Formula  Case  Functional  Remark  Result
the reaction Ru(CH2CHCH2)2(cod)* → Ru(CH2CHCH2)2* + cod* on Ru(0001)  cod: 1,5-cyclooctadiene  r2SCAN+rVV10//rev-vdW-DF2  this method puts whole depositions too far uphill  reaction energy (each species adsorbed separately) -3.02 eV
clean Mo(110) surface  reaction Mo(NMe2)4 → C8H23MoN4* + H* (by C-H scission; Mo(NMe2)4 = tetrakis(dimethylamido)molybdenum) at a full inhibitor layer of acetic acid (bound by AcOH → C2H3O* + O* + ½ H2; 3.9 per nm²), 1.54 nm² cell  optB88-vdW//r2SCAN+rVV10  not checked against measurements; a product has no bond to the surface, and might desorb  reaction energy (from the separated reactants to the adsorbed products) -0.72 eV
amorphous SiO₂ with 4.1 OH/nm²  reaction O-SiH2(NEt2)* → O-SiH2(NHEt)* + CH2=CH2 (alkene elimination; following O-H* + SiH2(NEt2)2 → O-SiH2(NEt2)* + HNEt2; the grafted Si is bonded to one O of the surface), 1.45 nm² cell  ωB97M-V//r2SCAN+rVV10 with a CCSD(T) cluster correction  not checked against measurements; one patch of a glass that a learned potential made  reaction energy (to the separated products) 0.97 eV; reaction energy (to the adsorbed products, before desorption) 0.83 eV; desorption energy of the gaseous product 0.14 eV
clean Cu(111) surface  reaction HfCp(NMe2)3 → C11H22HfN3* + H* (by C-H scission; HfCp(NMe2)3 = (cyclopentadienyl)tris(dimethylamido)hafnium) at a full inhibitor layer of 2,2,6,6-tetramethyl-3,5-heptanedione (enol) (bound by Hthd → C11H19O2* + ½ H2; 1.3 per nm²), less one molecule per cell,, 1.48 nm² cell  optB88-vdW//r2SCAN+rVV10  not checked against measurements; a product has no bond to the surface, and might desorb; the inhibitors move aside, over an unknown barrier  reaction energy (from the separated reactants to the adsorbed products) -1.03 eV